First-principles data

F interstitial in amorphous In-Ga-O (In:Ga = 1:1), at a site where it rests at charge -1 as a fluoride ion, with F bonded to In at 2.14 Å, Fermi level at the conduction band minimum, against ½F2 by DD-PBE0 (remark: a learned potential made the glass; not checked against measurements; one site in one model) -> defect formation energy, q = -1 -3.48 eV
single N-for-O substitution in amorphous-phase Ga2O3, 3-fold O site, pre-defect bonds to Ga of 1.83/1.90/1.93 Å by HSE06 (relaxed in HSE06) (remark: a learned potential made the glass; not checked against measurements, and a related check on crystals missed; one site in one model) -> V_O filling energy per ½N2 (charge 0 vacant, -1 occupied, εF at the CBM, negative if energy is released) -1.03 eV, V_O filling energy per ½N2 (charge +2 vacant, -1 occupied, εF at the CBM, negative if energy is released) -3.18 eV